Calculated properties

non-crystalline HfO2 with 6.7 surface OH groups per square nanometer, reaction O-H* + Ru(tmm)(CO)3 → O-Ru(CO)3(tmm·H)* (Ru(tmm)(CO)3 = tricarbonyl(trimethylenemethane)ruthenium) at a full inhibitor layer of ethanol (bound by EtOH + OH* → C2H5O* + H2O; 5.9 per nm²), less one molecule per cell,, at a gas pressure of 10 Pa, in a 1.19 nm² simulation cell / transition-state theory on ωB97M-V//r2SCAN+rVV10 (remark: not checked against measurements; from a constrained structure, not a true saddle; one patch of a glass that a learned potential made; the product can fall back, so it assumes a further step that takes 1 s; with estimated vibrations) / log10 of the net rate per site in s⁻¹, ignoring competing reactions (150 °C): -29.4 / log10 of the net rate per site in s⁻¹, ignoring competing reactions (250 °C): -26.6 / log10 of the net rate per site in s⁻¹, ignoring competing reactions (350 °C): -24.6
amorphous InGaZnO4, Ga atom (bonded to 4 O; 3.33 Å from the defect) at interstitial H (charge -1; as H on metal; nearest metals Zn at 1.6 Å, Ga at 1.7 Å, Zn at 3.0 Å, Zn at 3.2 Å and Ga at 3.3 Å) / LAK on r2SCAN geometries (remark: such values missed their lab check; a learned potential made the glass; usually not the lowest form at this charge) / quadrupole coupling C_Q of ⁷¹Ga: 16.2 MHz
non-crystalline SiO2 with 4.1 surface OH groups per square nanometer, reaction O-H* + HfCp(NMe2)3 → O-Hf(C5H5)(NMe2)2* + HNMe2 (HfCp(NMe2)3 = (cyclopentadienyl)tris(dimethylamido)hafnium) at a full inhibitor layer of 1,3-dimethylimidazol-2-ylidene (bound by IMe + H* → C5H9N2*; 0.7 per nm²), at a gas pressure of 10 Pa, in a 1.45 nm² simulation cell / transition-state theory on ωB97M-V//r2SCAN+rVV10 (remark: not checked against measurements; an unconfirmed saddle; one patch of a glass that a learned potential made; the slab has a lower form; with estimated vibrations) / log10 of the reverse rate constant in s⁻¹ (250 °C): 3.6 / log10 of the reaction probability per collision (250 °C): 0.0
Na–Xe pair (neutral atoms, isolated), lowest-energy electronic state found / scalar-relativistic r2SCAN / highest occupied orbital energy (0.6 Å apart): -2.95 eV / highest occupied orbital energy (0.7 Å apart): -2.41 eV / highest occupied orbital energy (0.8 Å apart): -2.31 eV / highest occupied orbital energy (0.9 Å apart): -2.44 eV / highest occupied orbital energy (1 Å apart): -2.48 eV / highest occupied orbital energy (1.1 Å apart): -2.50 eV
B4C (Cm, no. 8), interstitial F atom (F_i) / DFT-r2SCAN / Bader charge of the F atom (defect charge +1): -0.92 e / Bader charge of the F atom (defect charge -1): -0.89 e
Ta((CH3)3CN)(N(CH3)2)2 adsorbed on N-terminated ε-TaN(10-11) / r2SCAN+rVV10//rev-vdW-DF2 (remark: the same calculation in rev-vdW-DF2 missed its lab check) / formation energy (against Ta(s), CH4(g), NH3(g) and H2(g)): 2.07 eV
clean Cu(111), surface Cu atom (bonded to 9 Cu, and to Br of the adsorbate; level with the adsorbate-free surface's top heavy atom; one of 3 alike) beside reacted HBr (split into Br (on Cu) and H (on Cu)), coverage 1.14 × 10¹⁴ cm⁻² / RPBE ΔSCF on r2SCAN+rVV10 geometries (remark: other products may be lower) / core-level Cu 2p3/2 binding energy (from the Fermi level, calibrated to one measured line): 932.61 eV / core-level Cu 2p3/2 binding-energy shift (relative to the substrate's own line): -0.20 eV
H–Si(111) (one Si–H bond per surface Si), band of the bend of SiH bonded to three Si (2 modes per cell) at the reacting site before the step Si-H* + HfCl4 → Si-HfCl3* + HCl, simulation cell of 1.2 nm² / r2SCAN+rVV10 (remark: not checked against measurements; this method's intensities are noisy on Si and Ge, and weak ones by twofold or more) / infrared intensity (per cell, field normal to the surface): 0.1 km/mol
As dangling bond with mixed Al/Ga/In back bonds (one of each) near the As-terminated In0.5Ga0.5As(001)/Al2O3 interface, 1.1 Å into the In0.5Ga0.5As from interface 1, the upper As-terminated (001) face of In0.5Ga0.5As against Al2O3, total charge 0, reaction: As-H → bare As + H in a nearby bond / HISS (remark: one path at one site in one model; the bonds that change differ from those named; not checked against measurements) / forward barrier: 1.50 eV / reverse barrier: 0.61 eV / reaction energy (final less initial state): 0.89 eV
(50-52) twin boundary in WC-type WC / PBEsol + Landauer transport (remark: the same calculation in r2SCAN missed its lab check on pure metals' clean boundaries) / specific resistance: 9.40 fΩ m² / mean electron reflection probability: 74.1 % / Landauer conductance per area: 0.07887 ×10¹⁵ S/m²
amorphous Si3N4 with 4.3 NH2 and 4.3 NH per nm², reaction N-H* + MoO2Br2 → N-MoOBr2(OH)*, 1.16 nm² cell, gas at 10 Pa / transition-state theory on r2SCAN+rVV10 (remark: this method missed its lab check on sticking probabilities; a lower path may exist; its edge-sharing tetrahedra may be unusually reactive; one patch of a glass that a learned potential made; the product can fall back, so it assumes a further step that takes 1 s; the product is barely a minimum; the slab has a lower form; with estimated vibrations) / log10 of the net rate per site in s⁻¹, ignoring competing reactions (150 °C): -6.8 / log10 of the net rate per site in s⁻¹, ignoring competing reactions (250 °C): -6.0 / log10 of the net rate per site in s⁻¹, ignoring competing reactions (350 °C): -7.1 / log10 of the net rate per site in s⁻¹, ignoring competing reactions (450 °C): -8.0
(Al, F) co-substituted perovskite CaTiO3 (1 Al on Ti sites and 1 F on O sites per 8 formula units), minimum-energy configuration among those examined, symmetry P1, at zero applied stress / r2SCAN+rVV10 (remark: not checked against measurements) / mean bond length of Ca: 2.463 Å / shortest bond of Ca: 2.306 Å / effective coordination number of Ca: 7.8 / largest displacement of Ca from its ideal site: 0.28 Å / mean bond length of Ti: 1.947 Å / shortest bond of Ti: 1.808 Å
individual Cu atom on free-standing graphene with a pore-6 defect (six atoms of one ring removed) and 6 O substitutionals on the rim sites / RPBE on r2SCAN+rVV10 geometries (remark: the same calculation in r2SCAN+rVV10 missed its lab check) / binding energy (at its deepest site, against the free atom, positive if bound): -0.02 eV / energy relative to the free atom (at the transition state for passing through): 0.48 eV / energy relative to an adatom on the pristine sheet (at its deepest site): -0.08 eV / energy relative to an adatom on the pristine sheet (at the transition state for passing through): 0.37 eV
silyl-transfer reaction SiF4 + Si2H6 → SiH3SiF3 + SiH3F in the gas phase / ωB97X-D3(BJ) / reaction entropy at 298 K and 1 bar: 20.2 J/(mol K) / zero-point contribution to the reaction enthalpy: 0.7 kJ/mol
gaseous FeCl2(CO)3, name: tricarbonyldichloroiron / ωB97M-V//ωB97X-D3(BJ) (remark: a ground state's spin is unsure) / Fe 3d share of the orbital emptied by vertical ionization: 91 % / root-mean-square radius of the orbital emptied by vertical ionization: 1.1 Å
H2S(ads) on the clean (001) surface of tetragonal W2N isotypic with β-Mo2N, undissociated, 0.68 molecules/nm² / rev-vdW-DF2 (remark: the clean slab may have lower forms; the surface is metastable, as it has a lower form; at best metastable, as a reacted form is lower in r2SCAN+rVV10; a bond of the surface opens) / shortest bond from adsorbate S to surface W: 2.54 Å